formula	space group	method	result
CsPuGeTe3	P21/m	r2SCAN+rVV10	electron band mass 0.83 m_e
Ba2CePaO6	Fm-3m	r2SCAN	number of electrons in occupied 6d states per Pa atom 1.7; centroid of the occupied Pa 6d PDOS (E_VBM = 0) -6.49 eV; number of electrons in occupied 5f states per Pa atom 1.6; centroid of the occupied Pa 5f PDOS (E_VBM = 0) -5.20 eV; number of electrons in occupied 2p states per O atom 4.8; centroid of the occupied O 2p PDOS (E_VBM = 0) -5.42 eV
KLi2LaBr6	R3	r2SCAN+rVV10 shifted to the HSE06 gap	direct optical absorption onset E_onset at 1 μm⁻¹ 5.59 eV; theoretical offset of the absorption onset above the band gap 0.06 eV; direct optical absorption onset E_onset at 10 μm⁻¹ 5.66 eV; direct-transition absorption coefficient α(589 nm) 0.00 per μm; ideal PCE at 0.5 μm absorber thickness (direct transitions only) 0.0 %
Nb2VW2Mo4	C2/m	r2SCAN	formation energy per atom -0.06 eV per atom
Hf3Zr3IrBi2	P-62m	r2SCAN	unscreened plasma energy of the conduction electrons 3.32 eV; lowest bare plasma energy over all polarisations 1.77 eV; lowest volume plasmon energy Ep 16.66 eV; solar absorptance of an opaque sample 45 %; light transmittance τv of a 10 nm layer 22 %; hyperbolic bandwidth 0.00 eV
BaCaAgZn	F-43m	r2SCAN	formation energy per atom -0.17 eV per atom
Ra4CoRe2O12	R-3m	r2SCAN+U shifted to the HSE06 gap	static refractive index n(0) 2.31; ion-clamped dielectric constant 5.31; index of refraction at 589 nm 2.44; optical anisotropy Δn in the long-wavelength limit 0.037; optical anisotropy Δn (589 nm) 0.038; Abbe coefficient 11
SrSO4	Cmcm	r2SCAN	energy offset between the first and second valence bands 0.00 eV